First-principles data

1. AgGa(SeO4)2 (No. 147): DFT-r2SCAN mean atomic volume 12.8 Å³/atom
2. KHgFe2I8 (P-1): r2SCAN+U+rVV10 mean atomic volume 38.8 Å³/atom
3. TlIn2GaCl4 (No. 10): r2SCAN+rVV10 mean atomic volume 30.5 Å³/atom
4. La2Y3Co2 (C2/m): DFT-r2SCAN mean atomic volume 28.9 Å³/atom
5. WPd12 (Im-3): DFT-r2SCAN mean atomic volume 15.5 Å³/atom
6. Ca4MgZnIn2 (R-3m): DFT-r2SCAN mean atomic volume 27.7 Å³/atom
7. RbRhVCl6 (P312): r2SCAN+U+rVV10 mean atomic volume 27.4 Å³/atom
8. CaCu3Cr2Sb2O12 (No. 201): r2SCAN+U mean atomic volume 10.4 Å³/atom
9. MgZnAl3 (No. 11): DFT-r2SCAN mean atomic volume 17.5 Å³/atom
10. CaAu11Ge (C2/m): DFT-r2SCAN mean atomic volume 19.0 Å³/atom
11. Sc8Rh (No. 139): DFT-r2SCAN mean atomic volume 22.9 Å³/atom
12. SrNiO3 (No. 221): r2SCAN+U mean atomic volume 11.3 Å³/atom
13. CrNiRh6 (No. 123): DFT-r2SCAN mean atomic volume 13.3 Å³/atom
14. RbO3 (No. 4): DFT-r2SCAN mean atomic volume 17.6 Å³/atom
15. Y2RuRh (No. 225): DFT-r2SCAN mean atomic volume 19.7 Å³/atom
16. Ni3RuGa4 (No. 123): DFT-r2SCAN mean atomic volume 12.4 Å³/atom
17. La2MgIr2Al (Ibam): DFT-r2SCAN mean atomic volume 22.0 Å³/atom
18. K2CrF5 (Pnma): r2SCAN+U mean atomic volume 14.7 Å³/atom
19. CsDyMgTe3 (Cmcm): r2SCAN+rVV10 mean atomic volume 36.9 Å³/atom
20. TaNiRh2 (No. 123): DFT-r2SCAN mean atomic volume 13.7 Å³/atom
21. Nb3VMn4 (No. 123): DFT-r2SCAN mean atomic volume 14.4 Å³/atom
22. HfTi5In4 (P4/mmm): DFT-r2SCAN mean atomic volume 19.4 Å³/atom
23. ZrMoGe (No. 62): DFT-r2SCAN mean atomic volume 17.5 Å³/atom
24. Er2Mg3Ru (P4/mmm): DFT-r2SCAN mean atomic volume 23.0 Å³/atom